With LAK on r2SCAN geometries, we obtain for the 24 In atoms in amorphous InGaZnO4 (cooled at 270 K/ps) (defect-free, quenched sample 4) (remark: such values missed their lab check, which had only other elements; a learned potential made the glass) an absolute indium-115 quadrupolar coupling C_Q averaged over all indium atoms of 198 MHz, an average absolute ¹¹⁵In NQCC (C_Q) across the 11 sites bonded to 5 O atoms of 215 MHz and an average absolute ¹¹⁵In NQCC (C_Q) across the 12 sites bonded to 6 O atoms of 190 MHz.
With CCSD(T)//ωB97X-D3(BJ), we obtain for gaseous IrS3 (name: iridium trisulfide) (remark: not checked against measurements) a vertical ionisation energy (VIE) of 8.38 eV, a vertical electron affinity of 3.09 eV, an adiabatic electron affinity (EA_a) of 3.20 eV and an anion vertical electron detachment energy (VEDE) of 3.25 eV.
Calculations on a pair made of As incorporated on the Si sublattice and interstitial O (As_Si–O_i) in quartz (silica) (space group P3_221) (charge 0, spin 1/2, about C1 symmetry, nucleus: Si with 4 O at 1.61 to 1.62 Å, 2.98 Å from the atom with the most spin) with PBEsol on HSE06 geometries yield a Voronoi spin population of the atom of -0.001 electrons.
With transition-state theory on HSE06-D3(BJ)//r2SCAN+rVV10, we obtain for the reaction Hf(NEtMe)4 → HfC12H32N4(H)* (in which the surface's O-H bond parts, with what it took from the surface in brackets; Hf(NEtMe)4 = tetrakis(ethylmethylamido)hafnium) at a full inhibitor layer of butylphosphonic acid (bound by BuPO3H2 + OH* → PC4H10O3* + H2O; 3.3 per nm²) on amorphous HfO2 with 6.7 OH per nm² (1.19 nm² cell, gas at 10 Pa) (remark: not checked against measurements; an unconfirmed saddle; one patch of a glass that a learned potential made; the product can fall back, so it assumes a further step that takes 1 s; with estimated vibrations) a log10 of the net turnover frequency in s⁻¹ at 150 °C, neglecting competing reactions of -20.7, a log10 of the net turnover frequency in s⁻¹ at 250 °C, neglecting competing reactions of -20.6 and a log10 of the net turnover frequency in s⁻¹ at 350 °C, neglecting competing reactions of -20.6.
Calculations on a Cd substitutional (Cd_C) in carbon (space group Fd-3m) (N_defect = 1e20 cm^-3, charge state -2, free-carrier scattering omitted) with r2SCAN + T-matrix and Boltzmann transport (remark: this method missed its lab check on dopants that give free carriers) yield a κ_L (300 K, boundary MFP 20 nm) of 60.9 W m⁻¹ K⁻¹, a κ_L (300 K, boundary MFP 100 nm) of 159 W m⁻¹ K⁻¹ and a κ_L (300 K, boundary MFP 1000 nm) of 285 W m⁻¹ K⁻¹.
With rev-vdW-DF2, we obtain for the F-transfer step from adsorbed SiF3 to the Ru(0001) surface, SiF3* → SiF2* + F* a silicon-fluorine distance in the activated complex (bond being broken) of 2.45 Å, an absolute value of the transition-state imaginary frequency, frozen slab of 188 cm⁻¹, a net Bader charge of the adsorbate at the transition state of -0.37 e and a zero-point vibrational energy correction to the forward reaction barrier of -0.04 eV.
With r2SCAN + harmonic transition-state theory, we obtain for C migration by the interstitial mechanism in RhAl (space group Pm-3m) (remark: not checked against measurements) a log10 of the diffusion coefficient in m²/s at 100 °C of -12.1, a log10 of the diffusion coefficient in m²/s at 400 °C of -9.6, a log10 of the diffusion coefficient in m²/s at 800 °C of -8.3, an activation energy for diffusion from the Arrhenius slope at 400 °C of 0.43 eV and a log10 D_0 (D_0 in m²/s, T = 400 °C) of -6.3.
With ωB97M-V//r2SCAN+rVV10, we obtain for H2S adsorbed on hydroxylated bixbyite Y2O3(111), with 3.1 bridging OH per nm² (coverage 0.52 per nm², reacted: split into SH (on Y) and H (on O), 1 S-H bond opened) (remark: not checked against measurements; other products may be lower) a reactive adsorption energy relative to the gas-phase molecule (negative = exothermic) of -2.10 eV.
Calculations on the reaction cyclo[C(C)CHCHCHCH]* → CHCHCHCHCC* on Mo(110) with harmonic transition-state theory on rev-vdW-DF2 (remark: this method missed its lab check on barriers) yield a log10 of the forward rate constant in s⁻¹ at 200 °C of 9.1, a log10 of the forward rate constant in s⁻¹ at 300 °C of 9.8, a log10 of the forward rate constant in s⁻¹ at 400 °C of 10.3 and a log10(k_−1/s⁻¹), reverse step, T = 300 °C of 4.5.
With rev-vdW-DF2//r2SCAN+rVV10, we obtain for the etch step *Ga + *OH + HF(g) → *Ga-F + H2O(g) (HF turning OH into H2O) on hydroxylated β-Ga2O3(010), with 5.8 terminal OH and 5.8 bridging OH per nm² (1.37 nm² cell) (remark: not checked against measurements; a better way to the gas may need less) a desorption energy E_des of the volatile product of 1.01 eV.
With r2SCAN + Landauer transport, we obtain for the bcc W(110)/O (28.2 atoms/nm²)/bcc W(110) interface (stack order bottom → top, close-packed rows ∥) (remark: this method missed its lab check on sharp joins of pure metals; an idealized interface; a lower structure may exist) a RA of 112 fΩ m², a mean electron reflection probability of 98.9 % and a Landauer G/A of 0.008830 ×10¹⁵ S/m².
With TASK on r2SCAN geometries, we obtain for the inversion domain boundary of the type IDB* on (10-10) in gallium nitride (space group P6_3mc) (3% out-of-plane compression, with work against the resulting constant stress counted in the energy, periodic array with 30 Å spacing) (remark: not checked against measurements; a shift away from the gap comes only from the repetition) a theoretical bandgap narrowing of -0.026 eV, a valence-band offset relative to the perfect crystal (positive when the edge is higher) of -0.006 eV and a ΔE_c relative to the perfect crystal (positive = higher in energy) of 0.020 eV.
Calculations on CHCCCHCHC/Ir(211) with rev-vdW-DF2 (remark: this method missed its lab check) yield a formation energy relative to CH4(g) and H2(g) of 5.68 eV.
With optB88-vdW//PBE0-D3(BJ), we obtain for the gas-phase reaction Mo2O4I4 → 2 MoO2I2 (remark: not checked against measurements) a 298 K dissociation enthalpy of 25.6 kJ/mol.
With r2SCAN+rVV10//PBE0-D3(BJ), we obtain for the gas-phase reaction Al(Me-amd)(C2H5)2 → AlH(Me-amd)(C2H5) + C2H4 (Me-amd: N,N'-dimethylacetamidinate) (remark: the same calculation in ωB97M-V missed its lab check) a heat of reaction, ΔH, at 298 K of 127.2 kJ/mol.
With ωB97M-V//ωB97X-D3(BJ), we obtain for WOS⁻(g) → WS⁻(g) + O(g) (remark: not checked against measurements; a ground state's spin is unsure) a fragmentation energy at 0 K of 7.60 eV.